Simulation summary

compound  system  functional  remark  energy relative to the polar Pca21 film [meV per formula unit]
polar orthorhombic (Pca21) Hf<sub>0.5</sub>Zr<sub>0.5</sub>O<sub>2</sub> with Ba on 6.25% of the cation sites and compensating vacancies on 3.12% of the O sites  clamped to the polar phase's (001) plane at -2% biaxial strain, in its own lowest orientation, one quasi-random Hf15Zr15Ba2O62 cell  HSE06 on r²SCAN+rVV10 geometries  not checked against measurements  -26.3
antipolar orthorhombic (Pbca) HfO2 with Gd on 6.25% of the cation sites and compensating vacancies on 1.56% of the O sites  clamped to the polar phase's (111) plane at +2% biaxial strain, in its own lowest orientation, one quasi-random Hf30Gd2O63 cell  r2SCAN  not checked against measurements  -8.9
t-phase Hf<sub>0.5</sub>Zr<sub>0.5</sub>O<sub>2</sub> (P42/nmc) with 3.12% Be (cation-site basis) and 1.56% compensating O vacancies (O-site basis)  clamped to the polar phase's (001) plane at +2% biaxial strain, in its own lowest orientation, one quasi-random Zr16Hf15BeO63 cell  r2SCAN  the same calculation in r2SCAN+rVV10 missed its lab check; the tetragonal cell is distorted, and is tetragonal only on average  -21.4
t-phase ZrO<sub>2</sub> (P42/nmc) with 3.12% Zn (cation-site basis) and 1.56% compensating O vacancies (O-site basis)  clamped to the polar phase's (111) plane at +2% biaxial strain, in its own lowest orientation, one quasi-random Zr31ZnO63 cell  LDA  the same calculation in r2SCAN+rVV10 missed its lab check; the tetragonal cell is distorted, and is tetragonal only on average  -8.8